According to HSE, Nb4CN3 (Cmm2) has a theoretical band gap E_g of 0.00 eV.

At the LDA+SOC level, Ca3Mg2Cu2As4 (P-3m1) (on the lattice of Sr3Mg2Cu2As4) (remark: doubtful: the gap is so narrow that the bands may be crossed or inverted) shows a theoretical band gap E_g of 0.13 eV.